Calculated properties

Task: estimate the r2SCAN on r2SCAN+rVV10 geometries result for an O atom (in C3NiO3; bonded to C; O-C 1.16 Å; one of 2 alike) of the adsorbed product of the step Ni(CO)4 → Ni(CO)3* + CO* on pristine Ir(111) (coverage 0.98 per nm²) (remark: the product may have lower forms).
Answer: ground-state QTAIM charge of O -1.11 e, Bader charge of O with the core hole (hole charge included) -0.72 e and screening electrons gained by the adsorbate with the core hole (Bader count, which overstates charge transfer) 0.92